Within r²SCAN, of the electrons alone, at long wavelengths, β-BaZrF₆ is found to have an index of refraction (n) of 1.565 and a birefringence magnitude of 0.020.
LiBaCl₃ (lithium barium chloride) in Imma, #74 was studied in r²SCAN, of the electrons alone, at long wavelengths, where its index of refraction (n) equals 1.753 and its birefringence magnitude equals 0.024.
Within r²SCAN, of the electrons alone, at long wavelengths, Na₂SiN₂ in Ibam, #72 is found to have an index of refraction (n) of 1.871 and a birefringence magnitude of 0.144.
β-FeP₄ was studied in r²SCAN, of the electrons alone, where its index of refraction (n) equals 4.095 and its birefringence magnitude equals 0.169.